Pd3Zn in P63/mmc, (0001) surface, 4.5 Å film / PBEsol / density of states within about 0.2 eV of the Fermi energy 1.049 states/eV per atom
Ni2GeSi(010) in Pmc21, 11.2 Å thick / PBEsol / density of states within about 0.2 eV of the Fermi energy 0.502 states/eV per atom